Calculated properties

We ran DFT-PBEsol on wurtzite GaN with La on 8.33% of the cation sites ((0001) film at +1% biaxial strain, one quasi-random Ga44La4N48 cell, uniform polarization reversal through the layered hexagonal structure) (remark: the same calculation in r2SCAN+rVV10 missed its lab check; real films switch at far lower fields) and found that its ideal coercive field from the steepest point of the switching energy profile, forward is 36.7 MV/cm and its Ec,int from the path's maximum slope, backward direction is 36.2 MV/cm.

We ran DFT (LDA) on perovskite SrTiO3 with 1 V_Ti + 2 V_O per 8 f.u. (0 K clamped monodomain response, lowest-energy atomic arrangement found, zero-stress geometry in P1, axes apc ≤ bpc ≤ cpc) (remark: the same calculation in r2SCAN+rVV10 missed its lab check; the cell is polar, so this may be a frozen ferroelectric's response; omits the quantum motion that keeps real SrTiO3 non-polar) and found that its isotropic average of the static dielectric tensor is 95.8, its static dielectric constant ε0 in the a direction is 92.2, its static dielectric tensor component εbb is 79.7 and its c-axis static dielectric constant is 115.

We ran scalar-relativistic Hartree-Fock on an isolated system of one neutral yttrium atom and one neutral technetium atom (lowest electronic state found, unrestricted calculation) (remark: unlike r2SCAN's) and found that its Nα − Nβ at R = 0.4 Å is 2 and its Nα − Nβ at R = 1.6 Å is 2.

We ran ωB97M-V//PBE0-D3(BJ) on gaseous Fe(PF3)3 and found that its spin multiplicity 2S+1 of the electronic ground state is 3.